DFT results

formula; case; functional; remark; result
freestanding ZrO₂ membrane with (011) faces and 8 cation layers, derived from the polar oIII polymorph (Pca2_1); P ∥ c, OH⁻(ads) on the P+ face and H⁺(ads) on the P− face, 2 of each per 38 Å² cell; r2SCAN+rVV10; "not checked against measurements; includes the effect of the field from its faces' net charge"; "surface excess energy per unit area relative to the parent crystal and gaseous H₂O at 0 K, averaged over both sides 1.111 J m⁻²; relative energy ΔE taking the bulk m-phase (P21/c) and isolated H₂O at 0 K as zero 362.6 meV per cation"
second transition state in the aqueous cleavage of the Si-H bond of SiH2(SiH3)-H (a cluster model of silicon) by OH⁻; "3 further explicit waters, etchant at 1 mol/L, associative path; at this point: Si-H breaks"; ωB97M-V/SMD//B3LYP-D4; -; "Wiberg index of the scissile Si–H bond to the leaving group 0.16; intrinsic atomic orbital (IAO) charge on the Si center 0.80 e; IAO charge on the leaving H -0.46 e"
gas-phase reaction GeCl3(NEtMe) → GeHCl3 + MeN=CHMe; -; ωB97M(2)//PBE0-D3(BJ); not checked against measurements; reaction enthalpy change, ΔH_rxn (298 K) 102.0 kJ mol⁻¹
pristine Rh(111); "Cl atom (bonded to 3 Rh of the surface; one of 4 alike) of reacted GeCl4 (split into Ge (on Rh) and 4 × Cl (on Rh)), at a coverage of 1.01/nm²"; RPBE ΔSCF on r2SCAN+rVV10 geometries; "not checked against measurements; other products may be lower"; chemical shift of the chlorine 2p3/2 binding energy relative to chlorine bonded to germanium in GeCl₄ vapour, corrected by adding the work function of the adsorbate-free surface -2.77 eV
an O vacancy in amorphous In-Ga-Zn oxide (In:Ga:Zn = 3:2:1); 174-atom sample no. 6, Fermi level at the conduction band minimum, against ½O2; DD-PBE0; "a learned potential made the glass; not checked against measurements"; formation energy of the most stable site plus percolation barrier for migration, charge +2 4.14 eV
monoclinic Ga₂O₃; carbon-chlorine pair (C_O–Cl_O), +1 charge state, on the oxygen site with 3 gallium neighbors between 1.84 and 1.94 Å; r2SCAN meta-GGA; -; "Bader partial charge q on one oxygen atom lying 3.7 Å from the defect center -1.31 e; Bader partial charge q on one oxygen atom lying 3.9 Å from the defect center -1.30 e; Bader partial charge q on one oxygen atom lying 4.0 Å from the defect center -1.29 e; Bader partial charge q on one gallium atom lying 4.1 Å from the defect center 1.90 e; average Bader charge of 2 O atoms 4.5 Å from the defect center -1.29 e; Bader partial charge q on one gallium atom lying 4.7 Å from the defect center 1.98 e"
In–P oxidation by Br₂(aq) in InP modeled as the InCl₂(H₂O)-PH₂ cluster; 1 M etchant, +3 explicit H2O, multi-step oxidation; r2SCAN-D4/SMD//B3LYP-D4; "this method missed its lab check; the change with temperature is unreliable; rough, as its top isn't a saddle; the metal has fewer neighbors than in many solids, so may react far more easily than its film; the metal may hold too few waters; ωB97M-V's barriers on metals are below measured ones"; log10 of the pseudo-first-order Eyring rate constant per bond in s⁻¹ at 80 °C and 1 mol/L etchant 7.0
Pd_S defect in a free-standing 2H-MoS₂ monolayer; -; HSE06 hybrid DFT; "a charge is only barely stable; such values missed their lab check"; "ε(0/−1) − Ev 2.15 eV; Ec − ε(0/−1) 0.08 eV; absolute (0/-1) transition level (vacuum level = 0) -4.23 eV"
gas-phase ion-pair formation e⁻ + Rh(acac)(C2H4) → Rh(acac)⁻ + C2H4⁺ + e⁻; acac: acetylacetonato; PBE0-D3(BJ)//ωB97X-D3(BJ); "not checked against measurements; a ground state's spin is unsure"; minimum energy thermochemically required for the reaction at 0 K 11.52 eV
HF adsorbed on amorphous SiO2 with 2.1 OSiMe3 and 2.1 OH per nm²; coverage 0.69 per nm², intact; HSE06-D3//r2SCAN+rVV10; "not checked against measurements; distant slab atoms move, so it may depend on the cell's size; one small patch, and a learned potential made the glass; the surface is metastable, as it has a lower form"; electronic adsorption energy ΔE_ads, exothermic negative -0.53 eV
gas-phase electron-impact dissociative ionization e + NiCl₂(AsH₃) → NiCl₂⁺ + AsH₃ + 2e; -; B2GP-PLYP-D3(BJ)//ωB97X-D3(BJ); "not checked against measurements; a ground state's spin is unsure"; minimum energy thermochemically required for the reaction at 0 K 12.14 eV
amorphous InGaZnO4 of low density (5.53 g/cm³); "O atom (bonded to 1 In and 2 Ga; 1.66 Å from the defect) at interstitial H (charge -1; as a hydroxyl; nearest metals Zn at 2.4 Å, Ga at 2.4 Å, Ga at 2.5 Å, Ga at 2.6 Å and In at 2.7 Å)"; LAK on r2SCAN geometries; "such values missed their lab check; a learned potential made the glass; metals trap two of the electrons, and in HSE06 such forms are almost never as stable as charge +1; includes a lasting rearrangement of the glass"; ¹⁷O C_Q 4.71 MHz